Calculated properties

Ni<sub>5</sub>Bi<sub>3</sub>In<sub>4</sub> in P3m1; r2SCAN; D(E) averaged from about 0.4 eV below to about 0.4 eV above E<sub>F</sub>: 0.624 states/eV per atom